Simulation summary

Within DFT (PBEsol), the (010) face of monoclinic ordered In₀.₅Ga₀.₅P₀.₅Sb₀.₅ in Cm, No. 8 (8.5 Å film) is found to have a conduction band minimum below the vacuum level of 3.98 eV.